Calculated properties

tetragonal Sc₃VO (P4/mmm) by r²SCAN -> shear elastic modulus 58 GPa, Young modulus 145 GPa
monoclinic W₂NCl₉ (P2₁/c), Co interstitial by the study of a defect (r2SCAN+rVV10, against HSE06's band edges) -> energy of formation of the defect with the Fermi energy at the gap centre, in the growth limit that favours it -0.22 eV, ΔEf of the interstitial (EF at mid-gap, μ of the pure element) -1.55 eV
B1 barium oxide by HSE06 -> computed smallest valence-to-conduction band separation at the same k-point 3.27 eV [expt.: smallest direct gap 3.98 eV (NaCl type, single crystal, 2 K, direct gap at X point)]
rhombohedral TlTbTe₂ (R3̄m) by r2SCAN+rVV10 -> D_calc 7.52 g/cm^3, energy above the lowest-energy combination of other phases -53 meV/atom [expt.: density 7.31 g/cm³ (α-NaFeO2 type, X-ray density)]
orthorhombic Ti₄CN (Imma) by r²SCAN -> V/N 13 Å³ per atom
Sr2Ag2Al (Fdd2), (111) surface by GGA-PBEsol -> specific surface energy 0.7 J m-2
trigonal NiAuIn₂ (101̄0) (P3̄m1), no spin by r²SCAN -> WF 4.0 eV
Zr2Zn (I4/mmm), (105) surface by r²SCAN -> specific surface energy 1.8 J m-2